{"compound": "alpha-YSF", "space_group": "P4/nmm", "system": "(100) surface, 14.9 Å film", "method": "r2SCAN+D3(BJ)+SOC", "electron affinity [eV]": 3.71}
{"compound": "B2CV6", "space_group": "R-3", "method": "r2SCAN-L", "calculated bandgap energy [eV]": 0.00}